{"compound": "MgZn2S3", "space_group": "Cmc21", "method": "AMSET without the carriers' screening of phonons (r2SCAN's bands fitted to HSE06's, with spin-orbit coupling)", "polar optical phonon (POP) fraction of intrinsic electron scattering at 600 K [%]": 95, "AMSET peak σS² along the most favourable axis divided by σS² along the least favourable axis at equal n-type doping and 600 K": 1.1, "maximum n-type power factor along the best axis at 600 K (AMSET) [μW/(cm K²)]": 3.5, "σ (AMSET, ne = 10¹⁹ cm⁻³, T = 600 K) [S/cm]": 71, "AMSET carrier mobility at an n-type doping level of 10¹⁹ cm⁻³ and T = 600 K [cm2/V·s]": 44}
{"compound": "CuAl3Sb2Te2", "space_group": "P-4m2", "method": "PBEsol, with HSE06's band energies", "acoustic-phonon contribution to the hole resistivity, to the nearest 5% [%]": 15, "momentum relaxation time τm for holes [fs]": 100, "c-axis hole mobility (tetragonal, trigonal or hexagonal crystal) [cm2/V·s]": 360, "μp along the axis of maximum hole mobility, from full matrix elements [cm2/V·s]": 380, "magnitude of the Seebeck coefficient at a hole concentration of 10¹⁸ cm⁻³ in that model [uV/K]": 380, "hole density-of-states effective mass (HSE06 bands) [m_0]": 0.48}
{"compound": "SrIrSn2", "space_group": "Cmcm", "system": "no spin", "method": "r2SCAN+rVV10", "formation energy from the elements [eV atom⁻¹]": -0.6}
{"compound": "Dy3CS2", "space_group": "Immm", "method": "r2SCAN with the coupling to phonons", "electronic heat capacity coefficient calculated with r2SCAN, after any correction for spin-orbit interaction [mJ/(mol K²)]": 4.73}
{"compound": "PbHfS3", "space_group": "Pnma", "method": "r2SCAN", "elastic shear modulus [GPa]": 21, "elastic modulus (E) [GPa]": 51}
{"compound": "Zr3TiO8", "space_group": "P-43m", "method": "r2SCAN", "mass per unit volume [g/cm^3]": 5.70, "formation energy with respect to competing phases [meV atom⁻¹]": 18, "cohesive energy (E_coh) [eV atom⁻¹]": 7.33}
{"compound": "MgBeSn2P4", "space_group": "I-4", "method": "r2SCAN+rVV10", "volume [Å3/atom]": 22}
{"compound": "LiNbO3-type NiTiO3", "method": "Boltzmann equation in r2SCAN+U", "remark": "without scattering by spins", "ratio of κph along the most conductive direction to that along the least conductive (300 K, Boltzmann equation, r²SCAN+U)": 1.01, "smallest principal value of the lattice thermal conductivity tensor at room temperature from the Boltzmann transport equation with r²SCAN+U [W/(m·K)]": 13.29, "average κ_lat (r2SCAN+U, 300 K) [W/(m·K)]": 13.32}
{"compound": "WTe3O12", "space_group": "P-1", "method": "HSE06", "HSE06 lattice thermal conductivity in the a direction at room temperature from the phonon BTE [W/(m·K)]": 28.83, "lattice contribution to the thermal conductivity along b at room temperature (Boltzmann transport, HSE06 hybrid functional) [W/(m·K)]": 33.49, "c-axis lattice thermal conductivity at room temperature from the Boltzmann transport equation with HSE06 [W/(m·K)]": 27.98, "Λ50 at room temperature (phonon BTE, HSE06) [nm]": 57.7, "isotopically pure mean κL at room temperature (HSE06, BTE) [W/(m·K)]": 30.53, "four-phonon scattering fraction for heat-carrying phonons at room temperature (BTE, HSE06) [%]": 2.9}
{"compound": "Mg2CdS3", "space_group": "Cc", "method": "r2SCAN+rVV10", "volume [Å3/atom]": 23}
{"compound": "CaPdGa", "space_group": "Pnma", "system": "(201) face", "method": "r2SCAN", "E_surf [J m-2]": 1.0}
{"compound": "sulvanite Cu3NbTe4", "method": "Boltzmann equation in r2SCAN+rVV10", "lattice thermal conductivity anisotropy ratio κ_max/κ_min at room temperature (BTE, r2SCAN)": 1.00, "lowest directional κL at room temperature (r2SCAN, phonon BTE) [W/(m·K)]": 5.68, "mean phonon Γ/ω (r2SCAN+vdW, 300 K) [%]": 1.0, "κl,avg (300 K, phonon BTE, r2SCAN) [W/(m·K)]": 5.68}